{"formula": "Al2Si2O5(OH)4", "sg": "Cc", "xc": "r2SCAN+rVV10", "mean on site force constant (Al) [N/m]": 347, "mean on site force constant (H) [N/m]": 288, "mean on site force constant (Si) [N/m]": 788, "mean on site force constant (O) [N/m]": 424}